Simulation summary

wurtzite AlN in P63mc, Ga on Al's site next to Li on Al's site, charge -1, spin 1/2, about Cs symmetry, nucleus: N with 3 Al at 1.88 to 1.89 Å and 1 Ga at 1.97 Å, 2.97 Å from the atom with the most spin
functional: r²SCAN on HSE06 geometries
e²Qq/h (¹⁴N): 1.14 MHz
N↑ − N↓ in the atom's Voronoi cell: 0.047 electrons

h-boron nitride in P63/mmc, complex of a B-site vacancy and substitutional Si on the B site, at the measured lattice, charge -3, spin 1/2, about C1 symmetry, nucleus: N with 2 B at 1.38 to 1.39 Å, 2.56 Å from the atom with the most spin
functional: r²SCAN on HSE06 geometries
e²Qq/h (¹⁴N): -2.20 MHz
N↑ − N↓ in the atom's Voronoi cell: 0.021 electrons

β-Si3N4 in P63/m, Re on Si's site, charge +2, spin 1/2, about Cs symmetry, nucleus: N with 2 Si at 1.77 to 1.79 Å and 1 Re at 1.85 Å, 1.85 Å from the atom with the most spin
functional: r²SCAN on HSE06 geometries
e²Qq/h (¹⁴N): 0.83 MHz
N↑ − N↓ in the atom's Voronoi cell: 0.024 electrons